r²SCAN+rVV10 predicts that (NH4)2MoO4 (space group C2/m, monoclinic) has a gap slope with pressure of 22.5 meV/GPa, a calculated gap slope with log volume of -0.71 eV, a calculated least direct gap slope with log volume of -0.66 eV and a hydrostatic bulk modulus of 31.6 GPa.

r²SCAN+rVV10 shifted to the HSE06 gap gives RbLa2AgS4 (space group Cmcm, orthorhombic) a refractive index at 589 nm (along a) of 2.48, a refractive index at 589 nm (along b) of 2.40 and a refractive index at 589 nm (along c) of 2.50.

r2SCAN meta-GGA gives MgAg5Ga6 (space group C2/m, monoclinic) a calculated band gap of 0.0 eV.

r2SCAN meta-GGA predicts that Na2InTiS4 (space group P2/m) has an energy above hull of 31 meV/atom, a cohesive energy of 3.95 eV/atom and a density of 3.50 g/cm³.

r2SCAN meta-GGA predicts that Y4IrAg3 (space group P4/mmm, tetragonal) has a mean Bader charge (Y) of 1.62 e, a mean Bader charge (Ir) of -2.05 e and a mean Bader charge (Ag) of -1.48 e.

r2SCAN meta-GGA gives SrCaPt4 (space group F-43m) an electrons per atom (filled shells, Pt 5d) of 9.2 and a band centre from the Fermi level (filled shells, Pt 5d) of -3.32 eV.

r²SCAN+rVV10 gives LaSmNBr3 (space group C2/m, monoclinic) an electrons per atom (filled shells, N 2p) of 4.0, a band centre from the valence band top (filled shells, N 2p) of -0.96 eV, an electrons per atom (filled shells, Br 4p) of 5.3 and a band centre from the valence band top (filled shells, Br 4p) of -2.62 eV.

r2SCAN meta-GGA predicts that CuNiS2 (space group P-4m2, tetragonal) has a mean Bader charge (Cu) of 0.63 e, a mean Bader charge (Ni) of 0.70 e and a mean Bader charge (S) of -0.67 e.

r²SCAN+U+rVV10 shifted to the HSE06 gap predicts that FeWCl5 (space group C2/c) has a refractive index at 589 nm (perpendicular to the ab plane) of 1.96, a refractive index at 589 nm (along a) of 2.05 and a refractive index at 589 nm (along b) of 2.06.

r²SCAN+rVV10 predicts that Tl3Cu2Br4Cl2 (space group I4/mmm, tetragonal) has a net moment of 0.0 μB/atom.

r2SCAN meta-GGA gives SrCuRuO5 (space group C2/c, monoclinic) a log moment slope with log volume of 0.83 and a hydrostatic bulk modulus of 89.7 GPa.

r2SCAN meta-GGA predicts that Cm(CO3)F (space group P-62m, hexagonal) has a mean electron mass of 33.00 m_e.

r2SCAN meta-GGA gives HfTa5Mo6 (space group Immm, orthorhombic) a colour CIELAB (L*) of 76, a colour CIELAB (a*) of 1, a colour CIELAB (b*) of 2 and a colour CIELAB (C*) of 3.

r2SCAN meta-GGA gives CaRh2SiP (space group I4mm, tetragonal) a nearest neighbours (Rh–P) of 2.38 Å, a nearest neighbours (Rh–Si) of 2.38 Å and a nearest neighbours (Ca–P) of 3.08 Å.

r²SCAN+rVV10 gives Na4EuSi2Po6 (space group C2, monoclinic) an energy above hull of 6 meV/atom, a cohesive energy of 3.11 eV/atom, a density of 6.01 g/cm³ and a formation energy with spin-orbit coupling of -0.624 eV/atom.

r2SCAN meta-GGA predicts that LaIrZn2Al (space group Imm2, orthorhombic) has an interband ε2 (0.5 eV) of 75, an interband ε2 (0.75 eV) of 71, an interband ε2 (1 eV) of 54, an interband ε2 (1.25 eV) of 34, an interband ε2 (1.5 eV) of 23 and an interband ε2 (2 eV) of 13.